PBE+D3(BJ) predicts that GeSiSO3 (P1) (remark: doubtful: it includes the strain energy of another functional's geometry) has a mixing enthalpy with respect to I-4 GeSiO$_4$ and I-4 GeSiS$_4$ of 36.83 meV per atom.